Calculated properties

crystal, case, theory, remark, quadrupole coupling eQVzz/h of ⁴⁷Ti [MHz]
anatase (O₂Ti), "point defect Cu(Ti), charge +2, spin 5/2, about Cs symmetry, nucleus: Ti with 6 O at 1.83 to 2.32 Å, 3.33 Å from the atom with the most spin", DD-PBE0 on HSE06 geometries, "not checked against measurements; a lower, rearranged state exists", 40.2